Task: estimate the r²SCAN+rVV10 result for Ba3Ti3O8 (space group C2/m).
Answer: calculated band gap 0.00 eV

Task: estimate the r2SCAN result for FeCo₄Ga (space group C2/m, monoclinic).
Answer: magnetic moment 1.64 μB/atom